[r2SCAN] orthorhombic RhPd2Pt5 (Fmmm, orthorhombic): elastic constant (C44) = 104 GPa, elastic constant (C55) = 50.5 GPa, elastic constant (C66) = 110 GPa
[r2SCAN] NaNd2IrO6 (P21/c): elastic constant (C11) = 179 GPa, elastic constant (C12) = 102 GPa, elastic constant (C13) = 83.1 GPa, elastic constant (C22) = 197 GPa, elastic constant (C23) = 89.8 GPa, elastic constant (C33) = 209 GPa
[r2SCAN] orthorhombic YZr2As3 (Immm, orthorhombic): elastic constant (C44) = 42.3 GPa, elastic constant (C55) = 117 GPa, elastic constant (C66) = 44.5 GPa
[r2SCAN] monoclinic Y2CuGe2O8 (Cm, monoclinic): elastic constant (C11) = 190 GPa, elastic constant (C12) = 91.5 GPa, elastic constant (C13) = 74.2 GPa, elastic constant (C22) = 275 GPa, elastic constant (C23) = 67.1 GPa, elastic constant (C33) = 139 GPa
[r2SCAN] triclinic Rb2MoAs2O9 (P-1, triclinic): elastic constant (C45) = 3.2 GPa, elastic constant (C46) = 2.7 GPa, elastic constant (C56) = 0.1 GPa
[r2SCAN] orthorhombic CaCu6Ga6 (Immm, orthorhombic): elastic constant (C11) = 176 GPa, elastic constant (C12) = 68.5 GPa, elastic constant (C13) = 73.6 GPa, elastic constant (C22) = 224 GPa, elastic constant (C23) = 51.3 GPa, elastic constant (C33) = 203 GPa
[r2SCAN] tetragonal CaCu2GeS4 (I-42m, tetragonal): elastic constant (C11) = 104 GPa, elastic constant (C12) = 68.8 GPa, elastic constant (C13) = 59.3 GPa, elastic constant (C33) = 57.4 GPa, elastic constant (C44) = 25.6 GPa, elastic constant (C66) = 16.4 GPa
[r2SCAN] tetragonal MoNiPdPt (P4mm, tetragonal): elastic constant (C11) = 399 GPa, elastic constant (C12) = 130 GPa, elastic constant (C13) = 194 GPa, elastic constant (C33) = 301 GPa, elastic constant (C44) = 118 GPa, elastic constant (C66) = 62.7 GPa